Computed values

At the r2SCAN+rVV10//rev-vdW-DF2 level, the reaction cyclo[CH(O)CHCHCHCHCH]* → C6H6* + O* on Rh(100) (remark: the same calculation in rev-vdW-DF2 missed its lab check) shows an ETS − EIS, with the adsorbed reactant as initial state of 0.44 eV.